DFT results

wurtzite-structure GaN containing 2.08 at.% lithium and 4.17 at.% hafnium relative to total cations, no applied stress, one SQS realization with cell contents Ga$_{45}$Hf$_{2}$LiN$_{48}$; LDA (remark: not checked against measurements); a lattice parameter 3.171 angstrom; lattice parameter c 5.148 angstrom
the reaction Sc(Cp)* + H* → Sc* + CpH* on Sc/Si-terminated ScSi(010) (axes c < a < b); r2SCAN+rVV10//rev-vdW-DF2 (remark: this method puts whole depositions too far uphill; the program warned about an electronic state); reaction energy with each species adsorbed separately 2.08 eV
the reaction Ti(NH3)Cl2* → Ti(HCl)(NH2)Cl* on N/Ti-terminated TiN(100); rev-vdW-DF2 (remark: this method missed its lab check); activation barrier relative to the adsorbed reactant 1.63 eV
amorphous HfO$_{2}$ sandwiched between two Ru(0001) electrodes, Hf atom (bonded to 7 O at 2.01 to 2.30 Å; 5.2 Å into the amorphous HfO2 from the electrode's outer plane) in a stack; r2SCAN ΔSCF (remark: atoms' shifts narrowly missed their lab check; one small model of the interface; the stack has a lower, rebuilt form; the oxide's binding energies are probably too high); Hf 4f XPS binding energy difference (solid vs. Fermi level minus gas-phase HfF$_{4}$ vs. vacuum level) -9.23 eV
the reaction NiCp(NO)(g) + Si2H6(g) → NiSi2(s) + 2 C2H2(g) + CO(g) + 2 H2(g) + NH3(g); r2SCAN+rVV10//rev-vdW-DF2 (remark: this method missed its lab check, putting depositions too far uphill); ΔE$_{rxn}$ (electronic) 0.94 eV; thermodynamic driving force as ΔG of reaction at 200 °C, each gas at 1 bar -1.82 eV; thermodynamic driving force as ΔG of reaction at 300 °C, each gas at 1 bar -2.37 eV; thermodynamic driving force as ΔG of reaction at 400 °C, each gas at 1 bar -2.92 eV
Rh_3 cluster on the clean AlN(10-10) surface, most stable configuration found, no reaction with the surface; rev-vdW-DF2 (remark: the same calculation in r2SCAN+rVV10 missed its lab check); island binding energy per atom with respect to well-separated adatoms (> 0 if bound) 0.76 eV; single-atom removal energy, referenced to an isolated adatom on the surface 1.08 eV; E$_{form}$ per atom (vs. bulk metal) 1.68 eV; binding energy per atom relative to free atoms (positive = bound) 4.44 eV
gas-phase reaction CHCCHCCHCHO → CHCCHCCH + HCO; a collision-limit estimate on PBE0-D3(BJ) with Lindemann falloff (remark: not checked against measurements); log10(k$_{max}$ / s⁻¹) at 300 °C in 100 Pa N$_{2}$, with k$_{max}$ an upper bound on the rate constant -8.0
rutile TiO2 with 1 Al for Ti and 1 P for Ti in 8 formula units, lowest arrangement found, stress-free, space group P1; r2SCAN+rVV10 (remark: not checked against measurements); calculated band gap E$_{g}$ 2.74 eV
wurtzite-structure AlN containing 16.7 at.% calcium and 16.7 at.% silicon relative to total cations, (0001) growth plane, -3% biaxial strain, disorder represented by a single quasi-random Al$_{32}$Ca$_{8}$Si$_{8}$N$_{48}$ supercell; r2SCAN+rVV10; ρ 3.373 g/cm^3; effective polar phonon frequency perpendicular to c 633 cm^-1; effective frequency of polar phonons polarised along c 542 cm^-1
solid Al(C16H27N2)(Me)2 (C16H27N2 has SMILES CC(C)(C)C[N-]c1ccccc1NCC(C)(C)C), crystalline molecular solid, P-1 symmetry, primitive-cell Z = 2; r2SCAN+rVV10//rev-vdW-DF2 (remark: the same calculation in rev-vdW-DF2 missed its lab check on differences between like compounds); energy of sublimation in the static-lattice approximation 135.3 kJ mol⁻¹; enthalpy of sublimation at 298 K, estimated as the static sublimation energy minus 2RT 130.3 kJ mol⁻¹
Hf(HN(CH3)2)(N(CH3)2)3(NH) adsorbed on Hf/N-terminated HfN(100); RPBE//rev-vdW-DF2 (remark: the same calculation in rev-vdW-DF2 missed its lab check; the program warned about an electronic state); formation energy (reference phases: Hf(s), CH$_{4}$(g), NH$_{3}$(g), H$_{2}$(g)) 6.35 eV
Si(110) slab with H atoms on the remaining surface sites, band of the symmetric As-H stretch of AsH2 bonded to Si (mixed with the Si-H stretch of SiH bonded to three Si; one mode per cell) at the reacting site after the step AsH3(g) → AsH2* + H* (at two bonded surface atoms (bare Si and bare Si)), lateral cell size 1.3 nm²; PBEsol (remark: not checked against measurements; the product may have lower forms); I$_{IR}$ per cell (E ⊥ surface) 3.9 km/mol
the gas-phase ion-pair formation e⁻ + SiH(NHtBu)2 → SiH(NHtBu)⁻ + NHtBu⁺ (rearranged) + e⁻; ωB97M-V//ωB97X-D3(BJ) (remark: not checked against measurements); minimum energy thermochemically required for the reaction at 0 K 7.36 eV
4H-SiC in P6$_{3}$mc, Ga substitutional on Si, 4H polytype, charge 0, spin 1/2, on the hexagonal site of Si, about C1 symmetry, nucleus: Si with 4 C at 1.87 to 1.90 Å, 4.86 Å from the atom with the most spin; r2SCAN on HSE06 geometries (remark: rough, as it's sensitive to the k-mesh; the isotropic part lacks core polarization); ²⁹Si isotropic hyperfine coupling constant 10.8 MHz; ²⁹Si dipolar hyperfine coupling T (A∥ = a$_{iso}$ + 2T) -2.08 MHz
gas-phase reaction ZrI4 + HF → ZrFI3 + HI; r2SCAN-D4//PBE0-D3(BJ) (remark: not checked against measurements); reaction enthalpy change, ΔH$_{rxn}$ (298 K) -34.8 kJ mol⁻¹
a-InGaZnO$_{4}$, Zn atom (bonded to 4 O; 3.46 Å from the defect) at an O vacancy holding one H (charge +1; as H on metal; the missing O was bonded to 1 Ga and 2 Zn; nearest metals Zn at 1.8 Å, Zn at 2.6 Å, Ga at 3.5 Å, Zn at 3.6 Å and Zn at 3.6 Å); LAK on r2SCAN geometries (remark: such values missed their lab check; a learned potential made the glass; includes a lasting rearrangement of the glass); QCC C_Q for Zn-67 -24.9 MHz
Rh-site Mn at the [1-10] symmetric tilt Σ3 (111) grain boundary in CsCl-type RhAl, 0.61 nm² per solute atom; r2SCAN (remark: not checked against measurements; the fracture surfaces are metastable); Rice-Wang ΔW$_{sep}$ per solute, most favorable free-surface site on either side of the fracture (< 0 embrittling) -1.42 eV; change in work of separation per unit area (solute at its most stable site on either fracture surface) -0.37 J/m^2; E$_{seg}$^FS (substitutional in bulk RhAl → lowest-energy site on either fracture surface, negative = bound) -1.82 eV
cuprite Cu$_{2}$O, As substitutional on Cu; r2SCAN; arsenic Bader net charge at a total defect charge of +1 0.47 e; arsenic Bader net charge at a total defect charge of 0 0.27 e; arsenic Bader net charge at a total defect charge of -1 0.51 e; arsenic Bader net charge at a total defect charge of -2 0.38 e
an adatom of F on free-standing monolayer 1T-ZrSe2; rev-vdW-DF2 (remark: depends on the cell's size; not checked against measurements); binding energy of the free neutral atom to the sheet (positive if bound) 3.62 eV
(21-30) 180° domain wall in wurtzite ZnSe, kinked IDB*, kink spacing 2½ cells, migrating by kink motion, +3% biaxial strain perpendicular to the polar axis; r2SCAN+rVV10 (remark: not checked against measurements); domain-wall energy 130.8 mJ/m²; DW migration barrier (whole wall, one step) 70.1 mJ/m²; activationless field for motion of the whole domain wall at 0 K 20 MV/cm; difference in polarization between the domains on either side of the wall 109.5 μC cm⁻²
gas-phase bond fission of RhFCl$_{2}$ yielding RhFCl + Cl; CCSD(T)//ωB97X-D3(BJ) (remark: not checked against measurements); 0 K bond dissociation energy 2.03 eV
gas-phase dissociation InH3(CO)⁺ (in loosely held pieces) → InH3⁺ (as loosely held pieces) + CO; ωB97M-V//ωB97X-D3(BJ) (remark: not checked against measurements); 0 K dissociation energy 0.52 eV
polar tetragonal (P4mm) KNbO$_{3}$(001) slab between the (001) faces of two short-circuited silver electrodes, 17 cation planes thick, ending in KO, fcc Ag strained to fit the film, abrupt single-domain model; r2SCAN+rVV10 (remark: the same calculation in HSE06 missed its lab check; sensitive to the k-mesh; carriers spilled into the film in r2SCAN+rVV10, so barriers and fields reflect a pinned band edge, not the interface); electron injection barrier at the electrode from which the polarization points away 2.07 eV; electron Schottky barrier height with polarization pointing toward the interface 1.18 eV; hole barrier Φ$_{h}$ at the interface with negative bound polarization charge -0.10 eV; Φ$_{p}$ (P pointing toward the interface) 0.79 eV
sinoite (Si$_{2}$N$_{2}$O), O–vacancy complex (O$_{\mathrm{N}}$–V$_{\mathrm{Si}}$), global-minimum configuration found for each charge state; DD-r2SCAN (remark: not checked against measurements); acceptor ionization energy (0/-) 2.85 eV; pressure dependence of the (0/-1) level above E$_{V}$, d(E$_{T}$ − E$_{V}$)/dP 14 meV/GPa; ∂(E$_{CBM}$ − ε(0/-1))/∂P 49 meV/GPa
hydroxylated α-Al2O3(0001), with 15.3 bridging OH per nm², after replacing 5.1 OH per nm² by Br, 1.37 nm² cell; RPBE//r2SCAN+rVV10 (remark: a rebuilt layer, which a real surface needn't reach); vacuum potential energy step change from the unmodified surface, relative to the deep-slab potential 3.67 eV
reaction Rh(CH3C(O)CHC(CH2)O)(acac)* → Rh(acac)* + CH3C(O)CHC(CH2)O* on Si-terminated MnP-type RhSi(011) (axes b < a < c), acac: acetylacetonate; rev-vdW-DF2 (remark: the surface itself rearranges; the saddle is mainly another motion than the bond's breaking); d$_{TS}$(Rh-O), breaking bond 2.56 angstrom; magnitude of the imaginary vibrational wavenumber at the saddle point, slab kept rigid 63 cm^-1; net QTAIM charge on the adsorbate in the transition state -2.59 e; change in forward activation energy on including zero-point energy 0.00 eV
SiI(CH$_{3}$)$_{3}$/Mo(110); optB88-vdW//rev-vdW-DF2 (remark: the same calculation in rev-vdW-DF2 missed its lab check on binding energies); Gibbs free energy change on adsorption (harmonic) at 200 °C and 10 Pa 0.05 eV; Gibbs free energy change on adsorption (harmonic) at 300 °C and 10 Pa 0.29 eV; Gibbs free energy change on adsorption (harmonic) at 400 °C and 10 Pa 0.53 eV
Sb in place of one Rh atom 1.2 Å below the Rh(110) surface; rev-vdW-DF2 (remark: this method missed its lab check on pure metals); substitutional impurity formation energy (μ_Sb set by gaseous SbH$_{3}$ minus 3/2 H$_{2}$, μ_Rh by bulk solid Rh) -2.53 eV; impurity segregation energy, E(this site) − E(same site type 5.2 Å deep) -0.76 eV
GaAs in F-43m, S on As's site at the As core of the Lomer edge dislocation, Burgers vector 1/2⟨110⟩, line along ⟨110⟩, glide plane (001), core structure: 5/7 ring, one defect per 16.0 Å of line; r2SCAN (remark: this method missed its lab check in Si; includes the potential of a charged line, which depends on the cell; the crystal between the cell's cores is strongly sheared); E$_{b}$ to the dislocation (E$_{b}$ > 0 attractive), E$_{F}$ − E$_{VBM}$ = 0.24 eV 0.39 eV; E$_{b}$ to the dislocation (E$_{b}$ > 0 attractive), E$_{F}$ − E$_{VBM}$ = 0.37 eV 0.39 eV
Si–Si bond-breaking reaction of NH$_{4}$⁺/F⁻ with SiH$_{2}$(SiH$_{3}$)-SiH$_{3}$, a cluster model for silicon, in water, microsolvated by 3 additional H2O, c(preassociated etchant) = 1 mol/L, associative path; r2SCAN-D4/SMD//B3LYP-D4 (remark: this method missed its lab check; the change with temperature is unreliable); lg(k/s⁻¹) per bond from Eyring theory at 80 °C and c(preassociated etchant) = 1 mol/L -4.4
polar orthorhombic (Pca21) ZrO2 with Gd on 6.25% of the cation sites and compensating vacancies on 1.56% of the O sites, (111) film at -2% biaxial strain, one quasi-random Zr30Gd2O63 cell; r2SCAN+rVV10 (remark: the polar phase is strongly distorted); mean Bader charge on Gd atoms 2.22 e; mean Bader charge on Zr atoms 2.69 e; mean Bader charge on O atoms -1.35 e
amorphous SiO2 with 4.1 OH per nm², reaction [C2H3O2]* + MoOF4 → F* + [C2H3O2]MoOF3 at a full inhibitor layer of acetic acid (bound by AcOH + OH* → C2H3O2* + H2O; 3.4 per nm²), less one molecule per cell,, 1.45 nm² cell, gas at 10 Pa; transition-state theory on optB88-vdW//r2SCAN+rVV10 (remark: not checked against measurements; from a constrained structure, not a true saddle; one patch of a glass that a learned potential made; the slab has a lower form; with estimated vibrations); log10 of the net rate per site in s⁻¹ at 250 °C, ignoring competing reactions 3.4; log10 of the net rate per site in s⁻¹ at 400 °C, ignoring competing reactions 2.5; log10 of the net rate per site in s⁻¹ at 550 °C, ignoring competing reactions 2.0